Compound, Space group, System, Method, Remark, Surface energy [J/m2]
scandium orthoaluminate perovskite, -, "(100) facet, 7.8 Å film", HISS, doubtful: it includes the strain energy of another functional's geometry, 1.87
titanium zinc silicide Ti₂Zn₅Si, "Pbam, No. 55", "(100) facet, 13.7 Å film", DFT-HSE06, doubtful: it includes the strain energy of another functional's geometry, 1.93